Calculated properties

- CuCl(110), reaction Cu(tfac)* → Cu vacancy + Cu(tfac)(g) (tfac = trifluoroacetylacetonate) at a top Cu atom (originally bonded to 3 Cl), cell area 1.60 nm²: RPBE//r²SCAN+rVV10 (remark: not checked against measurements; the whole slab distorted, so it may not be the real surface) E<sub>des</sub>(etch product) 0.29 eV
- (10-14) surface of CoCl<sub>2</sub> with one extra CoCl<sub>2</sub> unit, reaction Co(CH3CN)* + 2 Cl* → CoCl2(CH3CN)(g) at the added Co atom (originally bonded to 4 Cl), cell area 1.49 nm²: rev-vdW-DF2//r²SCAN+rVV10 (remark: not checked against measurements) E<sub>des</sub>(etch product) 1.76 eV
- LaCl<sub>3</sub>(10-10), reaction La(OCH3)* + 2 Cl* → La vacancy + LaCl2(OCH3)(g) at a top La atom (originally bonded to 8 Cl), cell area 1.96 nm²: HSE06-D3(BJ)//r²SCAN+rVV10 (remark: not checked against measurements) E<sub>des</sub>(etch product) 4.96 eV
- six-coordinated surface site of ScF<sub>3</sub>(100), reaction Sc(py)* + 3 F* → Sc vacancy + ScF3(py)(g) (py = pyridine) at a top Sc atom (originally bonded to 6 F), cell area 1.62 nm²: RPBE//r²SCAN+rVV10 (remark: not checked against measurements; a state may be metastable; includes a rearrangement of the surface; the vacancy's form may be peculiar to r2SCAN+rVV10) E<sub>des</sub>(etch product) 3.13 eV
- fluorinated (-111) facet of m-HfO<sub>2</sub> carrying 18.3 F per square nanometre, reaction Hf(dmae)3* + F* → Hf vacancy + HfF(dmae)3(g) (dmae = 2-dimethylaminoethoxide) at a top Hf atom (originally bonded to 6 F; already out on the surface, 6.3 Å from its lattice site), 1.31 nm² supercell with the surface rebuilt: ωB97M-V//r²SCAN+rVV10 (remark: not checked against measurements; crowded by its periodic images; the surface has many rebuilt forms, and lower ones may exist; the surface is metastable, as it has a lower form) E<sub>des</sub>(etch product) 3.98 eV
- amorphous-phase GaF<sub>3</sub>, reaction Ga(Me2amd)3* → Ga vacancy + Ga(Me2amd)3(g) (Me2amd = N,N'-dimethylacetamidinate) at a top Ga atom (originally bonded to 5 F), cell area 1.39 nm²: HSE06-D3(BJ)//r²SCAN+rVV10 (remark: not checked against measurements; a state may be metastable; crowded by its periodic images; one site of one small amorphous model) E<sub>des</sub>(etch product) 3.63 eV
- β-ZrF4(100), reaction Zr(DME)* + 4 F* → Zr vacancy + ZrF4(DME)(g) (DME = 1,2-dimethoxyethane) at a top Zr atom (originally bonded to 6 F), 1.54 nm² cell: HSE06-D3(BJ)//r²SCAN+rVV10 (remark: not checked against measurements) E<sub>des</sub>(etch product) 3.39 eV
- amorphous-phase HfF<sub>4</sub>, reaction HfH4* → Hf vacancy + HfH4(g) at a top Hf atom (originally bonded to 6 F), cell area 1.39 nm²: ωB97M-V//r²SCAN+rVV10 (remark: not checked against measurements; includes a rearrangement of the surface; one site of one small amorphous model) E<sub>des</sub>(etch product) 3.95 eV
- bare Cu2O(111), reaction CuCl(PMe3)* + H* (on O) → Cu vacancy holding 1 H + CuCl(PMe3)(g) at a top Cu atom (originally bonded to 1 O), 1.24 nm² cell: r²SCAN+rVV10 (remark: not checked against measurements; a state may be metastable; its electronic state is in doubt) E<sub>des</sub>(etch product) 2.64 eV
- α-AlF<sub>3</sub>(01-12), six-coordinated site, reaction Al(THF)* + 3 F* → Al vacancy + AlF3(THF)(g) at a top Al atom (originally bonded to 6 F), cell area 1.92 nm²: rev-vdW-DF2//r²SCAN+rVV10 (remark: not checked against measurements; a state may be metastable) E<sub>des</sub>(etch product) 4.81 eV
- InF3(01-12), reaction In(NMe3)* + 3 F* → In vacancy + InF3(NMe3)(g) at a top In atom (originally bonded to 6 F), 1.17 nm² cell: RPBE//r²SCAN+rVV10 (remark: not checked against measurements; a state may be metastable) E<sub>des</sub>(etch product) 2.38 eV
- HfF<sub>4</sub>(100), reaction Hf(tfac)2* + 2 F* → Hf vacancy + HfF2(tfac)2(g) (tfac = trifluoroacetylacetonate) at a top Hf atom (originally bonded to 6 F), cell area 1.52 nm²: rev-vdW-DF2//r²SCAN+rVV10 (remark: not checked against measurements; a state may be metastable) E<sub>des</sub>(etch product) 2.95 eV
- amorphous-phase HfOF<sub>2</sub>, reaction Hf(py)2* + 4 F* → Hf vacancy + HfF4(py)2(g) (py = pyridine) at a top Hf atom (originally bonded to 6 F), cell area 1.39 nm²: rev-vdW-DF2//r²SCAN+rVV10 (remark: not checked against measurements; a state may be metastable; one site of one small amorphous model) E<sub>des</sub>(etch product) 2.89 eV
- YF3(010), reaction Y(HCOO)2* + F* → Y vacancy + YF(HCOO)2(g) at a top Y atom (originally bonded to 8 F), 1.66 nm² cell: HSE06-D3(BJ)//r²SCAN+rVV10 (remark: not checked against measurements) E<sub>des</sub>(etch product) 5.67 eV
- fluorinated α-Al2O3(0001), with 15.3 F per nm², reaction Al(PEt3)2* + 3 F* → Al vacancy + AlF3(PEt3)2(g) at a top Al atom (originally bonded to 3 O and 3 F), 1.37 nm² cell: HSE06-D3(BJ)//r²SCAN+rVV10 (remark: not checked against measurements; a state may be metastable) E<sub>des</sub>(etch product) 2.85 eV
- FeCl2(10-14), reaction FeI2* → Fe vacancy + FeI2(g) at a top Fe atom (originally bonded to 5 Cl), 1.50 nm² cell: RPBE//r²SCAN+rVV10 (remark: not checked against measurements; includes a rearrangement of the surface; its electronic state is in doubt; the vacancy's form may be peculiar to r2SCAN+rVV10) E<sub>des</sub>(etch product) 0.03 eV
- (10-14) surface of NiCl<sub>2</sub> with one extra NiCl<sub>2</sub> unit, reaction NiBr2* → NiBr2(g) at the added Ni atom (originally bonded to 4 Cl), cell area 1.44 nm²: ωB97M-V//r²SCAN+rVV10 (remark: not checked against measurements) E<sub>des</sub>(etch product) 1.49 eV
- SrF<sub>2</sub>(111), reaction Sr(dmae)2* → Sr vacancy + Sr(dmae)2(g) (dmae = 2-dimethylaminoethoxide) at a top Sr atom (originally bonded to 7 F), cell area 1.29 nm²: ωB97M-V//r²SCAN+rVV10 (remark: not checked against measurements; crowded by its periodic images) E<sub>des</sub>(etch product) 6.87 eV
- (100)-oriented CoO with a clean surface, reaction CoCl2(CO)* + 2 H* (on O) → Co vacancy holding 2 H + CoCl2(CO)(g) at a top Co atom (originally bonded to 5 O), cell area 1.42 nm²: rev-vdW-DF2//r²SCAN+rVV10 (remark: not checked against measurements; a state may be metastable; a structure isn't fully relaxed; another spin state is close in energy; its electronic state is in doubt) E<sub>des</sub>(etch product) 3.11 eV
- surface-fluorinated rutile-type SnO<sub>2</sub>(110) with an areal F density of 9.3 nm⁻², reaction Sn(OCH3)3* + F* → Sn vacancy + SnF(OCH3)3(g) at a top Sn atom (originally bonded to 5 O and 1 F), cell area 1.29 nm²: r²SCAN+rVV10 (remark: not checked against measurements; a state may be metastable; sensitive to the slab's thickness; the last uptake includes an O atom's return to its site) E<sub>des</sub>(etch product) 3.59 eV
- MgF<sub>2</sub>(110), reaction Mg(tfac)* + F* → Mg vacancy + MgF(tfac)(g) (tfac = trifluoroacetylacetonate) at a top Mg atom (originally bonded to 5 F), cell area 1.58 nm²: HSE06-D3(BJ)//r²SCAN+rVV10 (remark: not checked against measurements) E<sub>des</sub>(etch product) 5.61 eV
- BaF<sub>2</sub>(111), reaction Ba(PMe3)* + 2 F* → Ba vacancy + BaF2(PMe3)(g) at a top Ba atom (originally bonded to 7 F), cell area 1.48 nm²: rev-vdW-DF2//r²SCAN+rVV10 (remark: not checked against measurements) E<sub>des</sub>(etch product) 5.38 eV
- α-PdCl<sub>2</sub>(110) surface, reaction Pd(NMe2)2* → Pd vacancy + Pd(NMe2)2(g) at a top Pd atom (originally bonded to 4 Cl), cell area 1.55 nm²: HSE06-D3(BJ)//r²SCAN+rVV10 (remark: not checked against measurements) E<sub>des</sub>(etch product) 6.25 eV
- (111)-oriented CuO with a clean surface, reaction CuCl2(NH3)* + 2 H* (on O) → Cu vacancy holding 2 H + CuCl2(NH3)(g) at a top Cu atom (originally bonded to 3 O), cell area 1.39 nm²: rev-vdW-DF2//r²SCAN+rVV10 (remark: not checked against measurements; a state may be metastable; another spin state is close in energy; its electronic state is in doubt; r2SCAN+rVV10 distorts this crystal's cell) E<sub>des</sub>(etch product) 2.55 eV
- LiF(100), reaction Li(acnac)* → Li vacancy + Li(acnac)(g) (acnac = 4-iminopent-2-en-2-olate) at a top Li atom (originally bonded to 5 F), cell area 1.18 nm²: RPBE//r²SCAN+rVV10 (remark: not checked against measurements) E<sub>des</sub>(etch product) 1.18 eV
- F-terminated bixbyite Y<sub>2</sub>O<sub>3</sub>(111) (3.1 F nm⁻²), reaction Y(HCOO)2* + F* → Y vacancy + YF(HCOO)2(g) at a top Y atom (originally bonded to 3 O and 3 F), cell area 1.94 nm²: ωB97M-V//r²SCAN+rVV10 (remark: not checked against measurements; a state may be metastable) E<sub>des</sub>(etch product) 8.11 eV
- LaF3(0001), reaction La(SCH3)3* → La vacancy + La(SCH3)3(g) at a top La atom (originally bonded to 9 F), 1.33 nm² cell: HSE06-D3(BJ)//r²SCAN+rVV10 (remark: not checked against measurements) E<sub>des</sub>(etch product) 6.93 eV